Crystal	Space group	Method	Independent-particle birefringence Δn in the long-wavelength limit	Index of refraction n(λ → ∞) at the independent-particle level
demicheleite-(Br) (BiSBr)	Pnma	r2SCAN+rVV10 with independent particles and r2SCAN+rVV10's gap, at long wavelengths	0.273	2.91